{"compound": "Ta2W2CN", "space_group": "P2/m", "system": "-1.5% uniaxial strain along [100]", "method": "r2SCAN meta-GGA", "average DOS within approximately ±0.2 eV of the Fermi level [states/eV per atom]": 0.412, "E(ε) − E(0) [meV atom⁻¹]": 2.638, "axial stress under uniaxial loading (tensile positive) [GPa]": -4.486}
{"compound": "Ge5SSe2Te2", "space_group": "Cm, #8", "method": "DFT-LDA", "V/N [Å³ per atom]": 22.8}
{"compound": "HfTiN2", "space_group": "P4/mmm", "method": "PET-OMat-S (machine-learned potential)", "E_form [eV per atom]": -1.78}
{"compound": "VMoN2", "space_group": "P-6m2, #187", "method": "r2SCAN meta-GGA", "E_form [eV per atom]": -0.90}
{"compound": "AsGaAl2N4", "space_group": "P-42m, #111", "method": "SevenNet-l3i5 (machine-learned potential)", "remark": "without LO-TO splitting", "highest Γ-point phonon frequency [cm-1]": 629}
{"compound": "CsCl-type rubidium fluoride", "method": "DFT (PBE)", "ε∞ (isotropic average)": 2.267, "orientationally averaged refractive index in the long-wavelength limit": 1.506, "optical anisotropy Δn (ne − no)": 0.000, "measured": "RbF (Fm-3m): refractive index 1.396 (at 589 nm, 298 K); RbF (NaCl type, Fm-3m): electronic permittivity 1.9 (infrared reflectivity oscillator fit)"}
{"compound": "zinc silicon nitride (ZnSiN2)", "space_group": "P3m1, #156", "system": "-1% [0001] uniaxial strain", "method": "DFT (PBEsol)", "remark": "without LO-TO splitting", "highest Γ-point phonon frequency [cm-1]": 1006}
{"compound": "ScSbSeTe2", "system": "sheet, +2.4% biaxial strain in its plane", "method": "revTPSS", "remark": "doubtful", "electron affinity χ [eV]": 5.17}
{"compound": "Pb2ZrTiO6", "space_group": "R3m", "method": "DFT (PBEsol)", "structural energy difference relative to the P4/mmm form [meV atom⁻¹]": -42.08}
{"compound": "TiNbN2", "space_group": "P-6m2", "system": "+2% uniaxial strain along [0001]", "method": "PET-OMAD-S (machine-learned potential)", "V/N [Å³ per atom]": 10.0}
{"compound": "InGaAl2N4", "space_group": "P-4m2, #115", "method": "MACE-MPA-0+D3(BJ) (machine-learned potential)", "K0 [GPa]": 179}
{"compound": "Mg6S5Se", "space_group": "P3m1", "system": "+1% biaxial strain in the (10-10) plane", "method": "SCAN", "computed band gap [eV]": 3.28}
{"compound": "Mn2In2Al", "space_group": "Cmce, #64", "method": "DFT (PBE)", "max. atomic spin moment ms [μB]": 2.850}
{"compound": "In3Ga2P3As2", "space_group": "Imm2", "system": "+1.5% biaxial strain in the (010) plane", "method": "DFT-LDA", "remark": "doubtful: the gap is so narrow that the bands may be crossed or inverted", "computed band gap [eV]": 0.12}
{"compound": "elemental iron (Fe)", "space_group": "I4/mmm, #139", "method": "DFT (PBE)", "average DOS within approximately ±0.4 eV of the Fermi level [states/eV per atom]": 1.259, "max. atomic spin moment ms [μB]": 1.545, "measured": "Fe (fcc, Fm-3m): ordered moment 0.7 μB (for Fe, metastable fcc phase)"}
{"compound": "LuYFe4", "space_group": "F-43m, #216", "method": "DFT (PBEsol)", "net magnetization [Bohr magnetons per atom]": 0.95}